Q: What does LAK give for Ti3In2 (R-3m, #166) (remark: doubtful)?
A: The net moment is 0.34 μB/atom.

Task: estimate the r2SCAN meta-GGA result for FePdNi6 (P4/mmm, #123).
Answer: net moment 0.97 μB/atom